DFT results

crystal & space group & case & experiment & theory & result \\
\hline
CsSe$_2$V & P$\bar{1}$ & - & - & r²SCAN & density 4.09 g/cm³; energy above competing phases 33 meV/atom; cohesive energy 3.81 eV/atom \\
FeSSe & P2$_1$/c & - & - & r²SCAN & density 6.18 g/cm³; cohesive energy 3.78 eV/atom \\
GaHf$_2$Zn & I4/mmm & - & - & PBE & density 11.20 g/cm³; energy above competing phases 69 meV/atom; cohesive energy 4.43 eV/atom; states at Fermi level 0.73 per eV per atom \\
CdLi$_2$O$_4$Si & I$\bar{4}$2m & - & - & r²SCAN & density 4.23 g/cm³; cohesive energy 4.91 eV/atom \\
HgMnO$_6$V$_2$ & I4$_1$/amd & - & - & r2SCAN+U & density 3.45 g/cm³; energy above competing phases 86 meV/atom \\
LiNa$_2$Pt$_3$ & R$\bar{3}$m & - & - & PBE & density 9.91 g/cm³; energy above competing phases -27 meV/atom; cohesive energy 3.81 eV/atom; states at Fermi level 0.24 per eV per atom \\
RuSb$_3$Ti$_5$ & P6$_3$/mcm & - & - & r²SCAN & density 7.23 g/cm³; cohesive energy 4.65 eV/atom; states at Fermi level 0.95 per eV per atom \\
Be$_4$N$_5$Re & P2$_1$ & - & - & r²SCAN & density 5.50 g/cm³; energy above competing phases 61 meV/atom; cohesive energy 5.44 eV/atom \\
ordered Na$_{0.5}$Li$_{0.5}$BF$_4$ & Cm & spin-paired calculation & - & PBE & density 2.19 g/cm³; cohesive energy 4.98 eV/atom \\
S$_3$TaZr & P$\bar{3}$1m & - & - & PBE & density 6.01 g/cm³; energy above competing phases 82 meV/atom; cohesive energy 5.97 eV/atom; states at Fermi level 0.60 per eV per atom \\
dolerophanite (Cu$_2$O$_5$S) & - & - & density = 4.171 g/cm³ (dolerophanite, 298 K, X-ray density, X-ray diffraction) & r²SCAN & density 4.17 g/cm³; energy above competing phases 14 meV/atom; cohesive energy 4.21 eV/atom \\
Cr$_5$K$_2$O$_{12}$ & F$\bar{4}$3m & - & - & r²SCAN & density 2.73 g/cm³; cohesive energy 4.92 eV/atom \\